First-principles data

Q: What does DD-PBE0 on HSE06 geometries give for Mn on Ga's site next to interstitial H in wurtzite GaN (space group P63mc) (charge +1, spin 2, about Cs symmetry, nucleus: Ga with 4 N at 1.94 to 1.97 Å, 3.34 Å from the atom with the most spin, mean of 2 alike)?
A: The quadrupole coupling eQVzz/h of ⁶⁹Ga is 7.17 MHz and the net spin on the atom (in its Voronoi cell) is 0.010 electrons.

Q: What does r²SCAN+rVV10 give for substitutional Ti on the Cu site at the coincidence-site-lattice interface between Al-terminated θ-CuAl$_2$(001) and bilayer graphene (energetically most stable site, solute density 1 per 1.08 nm², commensurate at 3:20 surface cells, rotated through 15°, graphene lattice strained by 3.5% and -0.4%) (remark: an idealized interface, with no sites tried inside the graphene)?
A: The shortest Ti-Al distance from the solute is 2.61 Å, the shortest Ti-Cu distance from the solute is 2.68 Å, the Bader charge of the Ti solute is 0.87 e and the Voronoi volume of the Ti solute is 17.6 Å³.

Task: estimate the r²SCAN with half a core hole result for an O atom (neighbours Ga at 1.82 Å (which has 4 O), Ga at 1.85 Å (4 O), Ga at 1.95 Å (5 O)) in amorphous Ga-Zn-O with Ga:Zn = 5:1 (defect-free, melt-quenched sample 1, broadened by 1 eV, energy scale aligned to the experimental peak of ZnO) (remark: not checked against measurements; a learned potential made the glass).
Answer: peak cross-section of the O K-edge absorption (1st of 3 peaks) 1.23 Mb, peak cross-section of the O K-edge absorption (2nd of 3 peaks) 1.10 Mb and peak cross-section of the O K-edge absorption (3rd of 3 peaks) 0.93 Mb

Q: What does transition-state theory on r²SCAN+rVV10 with RPBE's prefactor give for a single Sn atom adsorbed on Ni(111) (remark: this method missed its lab check on barriers; only a scale, as the barrier is under 3 kT)?
A: The rate per path of hopping in the easiest direction (25 °C) is 7.1e+10 s⁻¹, the rate per path of hopping in the easiest direction (100 °C) is 1.2e+11 s⁻¹, the rate per path of hopping in the easiest direction (250 °C) is 2.3e+11 s⁻¹ and the rate per path of hopping in the easiest direction (400 °C) is 3.3e+11 s⁻¹.